CO2 adsorbed on hydroxylated wurtzite ZnO(0001), with 5.6 bridging OH per nm², coverage 0.92 per nm², intact
functional: ωB97M-V//r2SCAN+rVV10
remark: not checked against measurements; the slab has an unscreened polarization field; a bond of the surface opens
electronic adsorption energy ΔE_ads, exothermic negative: -1.56 eV